DFT results

ordered NiSe0.5S0.5 in P-6m2, (11-20) facet, 5.4 Å thick film
functional: GGA-PBE
surface energy γ: 0.44 J/m^2

LiAg3 in I4/mmm, (100) facet, 5.9 Å thick film
functional: MACE-MPA-0 (machine-learned potential)
surface energy γ: 0.73 J/m^2

Zr2CN in P-3m1, (10-10) facet, 5.6 Å thick film
functional: GGA-PBE
surface energy γ: 2.26 J/m^2

BaMgSi in P4/nmm, (100) facet, 9.2 Å thick film
functional: PET-OMAD-S (machine-learned potential)
surface energy γ: 0.73 J/m^2